First-principles data

Crystal, Space group, Functional, Mean atomic volume [Å^3/atom]
cubic Ba₂AuBi, #225, PET-OMAD-S (machine-learned potential), 35
triclinic AlIn₅SbAs₅, #1, hybrid DFT (HSE06), 29
rhombohedral Sr₂AuP, #160, DFT (r2SCAN), 32
Tl2Se5, I4/m, DFT (LDA), 26